DFT results

With ωB97M-V//r2SCAN+rVV10, we obtain for the reaction O-H* + HfCp(OMe)3 → O-Hf(OMe)3* + CpH (HfCp(OMe)3 = (cyclopentadienyl)trimethoxohafnium) on β-Si3N4(0001) with 6.0 OH and 6.0 NH per nm² (1.50 nm² cell) (remark: r2SCAN+rVV10 missed its lab check on barriers; a higher saddle may lie on the way; the slab has a lower form) an activation barrier (from the adsorbed state) of 1.22 eV and a transition-state energy (relative to the separated reactants) of -0.07 eV.
With RPBE//r2SCAN+rVV10, we obtain for the reaction NH3(g) + H* → NH2* + H2(g) (exchange with a surface group; the molecule's H atom bonds to the surface group's H atom, and the rest of the molecule stays on the surface) at a surface Al atom on otherwise adsorbate-free AlN(10-10) surface (1.23 nm² cell) (remark: not checked against measurements; a higher saddle may lie on the way; the barrier may be largely the molecule's release from another site; the saddle covers only a later part of the step; the saddle may be that of another motion) an activation barrier (from the adsorbed state) of 0.95 eV, a transition-state energy (relative to the separated reactants) of -0.54 eV, a reverse barrier (from the adsorbed products) of 0.03 eV and an overall barrier (largest rise from any state to a later one, desorption included) of 0.96 eV.